Ba3Al2Sn2 [Immm] | vdW-DF-C09 | D(E) averaged from about 0.2 eV below to about 0.2 eV above E_F: 0.356 states/eV per atom
Ti2CuAl [Cmmm] | SCAN | D(E) averaged from about 0.2 eV below to about 0.2 eV above E_F: 0.915 states/eV per atom | ⟨v_F⟩: 3.202 10⁵ m/s
HfNbGe2 [R-3m] | GGA-PBE | D(E) averaged from about 0.2 eV below to about 0.2 eV above E_F: 0.579 states/eV per atom | ⟨v_F⟩: 3.916 10⁵ m/s | Drude plasma energy ħω_p averaged over directions: 3.843 eV | ħω_p,ab: 4.010 eV | Drude plasma energy ħω_p along the c axis: 3.486 eV | direction-averaged ρλ: 15.18 10⁻¹⁶ Ω m²
SnGe [R-3m], +3% biaxial strain in the (0001) plane, other dimensions held | r²SCAN | D(E) averaged from about 0.2 eV below to about 0.2 eV above E_F: 0.157 states/eV per atom | ⟨v_F⟩: 4.724 10⁵ m/s | E_strain: 17.01 meV atom⁻¹ | half-trace of the in-plane stress tensor (compression negative): 3.081 GPa
TaCo [P-6m2] | GGA-PBE | D(E) averaged from about 0.2 eV below to about 0.2 eV above E_F: 1.288 states/eV per atom | ⟨v_F⟩: 2.766 10⁵ m/s | spin polarisation near the Fermi level: -25.80 % | largest local spin magnetic moment μ_spin: 0.859 μ_B
CoNiSi2 [Pmn21] | GGA-PBEsol | D(E) averaged from about 0.2 eV below to about 0.2 eV above E_F: 0.314 states/eV per atom
ZrTi3N4 [R-3m] | GGA-PBE | D(E) averaged from about 0.2 eV below to about 0.2 eV above E_F: 0.412 states/eV per atom
Cd3SnS4 [R-3m], on the lattice of Cd3GeS4 | MS2 | D(E) averaged from about 0.2 eV below to about 0.2 eV above E_F: 0.144 states/eV per atom